crystal, symmetry, case, functional, remark, result
AgIn₃P₂Te₂, #115, "phosphorus-site germanium (Ge_P), 12.5% Ge-doped", DFT (LDA), -, calculated gap between filled and empty levels 0.000 eV
VIr3, P63/mmc, "(0001) surface, 4.3 Å film", DFT (r2SCAN), -, work function 5.0 eV
(110)-oriented chalcopyrite BeGeN₂ surface, -, 4.4 Å thick layer, DFT (r2SCAN), -, electron affinity 4.4 eV
(110)-oriented CaLaZnIn surface, #216, 8.0 Å thick layer, DFT (r2SCAN), -, mean distance to the nearest neighbour 3.202 Å; distance between the film's outermost nuclei 5.587 Å; shortest distance between two atoms 3.075 Å
NaBe₄As₃, #123, "neutral hydrogen at an interstitial site (Hᵢ), simulation box of 64 atoms", DFT (r2SCAN), "doubtful: differences from other cells or methods may come from unequal k-meshes, smearings or other settings", largest spin moment on one atom 0.548 μB
ThOs2, Fd-3m, -, HSE12, -, density of states within about 0.4 eV of the Fermi level 0.560 states/eV per atom
Y₆UO₁₂, #148, "oxygen-site nitrogen (N_O) (4-fold site), site fraction 1/24", MACE-MPA-0 (machine-learned potential), -, substitution energy 5.4 eV
(010)-oriented beta-RbCO₂ surface, -, 22.6 Å thick layer, sX-LDA, doubtful: it includes the strain energy of another functional's geometry, surface energy 1.8 J/m²
ordered V₃Te₀.₅Se₀.₅, #200, -, WC, -, formation energy -0.2 eV per atom
Ga₆PAs₅, #146, "neutral phosphorus-on-gallium antisite defect (P_Ga) (site 1 of 4), simulation box of 24 atoms", r2SCANh, -, calculated widest gap near the Fermi level 0.439 eV; calculated gap between filled and empty levels 0.364 eV
clinoenstatite-type magnesium metagermanate, -, "magnesium-site zinc (Zn_Mg) (site 1 of 2), site fraction 1/8", r2SCAN+rVV10, -, substitution energy 3.1 eV
Y₃AlO₆, #36, "aluminum-site cobalt (Co_Al), site fraction 1/4", DFT (r2SCAN), -, net spin moment of the cell 4 μB; largest spin moment on one atom 2.811 μB
H₄Hg₂N₂BrCl, #25, -, DFT (LDA), -, volume 14 Å³ per atom
(010)-oriented BaAg₂Te₂ surface, #62, 9.2 Å thick layer, mBEEF, doubtful: it includes the strain energy of another functional's geometry, surface energy 0.3 J/m²
(112̄0)-oriented WC-type hafnium monosulfide surface, -, 11.7 Å thick layer, TASK, -, work function 2.9 eV
BaCa₃Pd, #221, "neutral calcium-on-barium antisite defect (Ca_Ba), simulation box of 35 atoms", DFT (r2SCAN), -, mean outward shift of the defect site's first shell of neighbours -0.091 Å; largest shift of a host atom 0.096 Å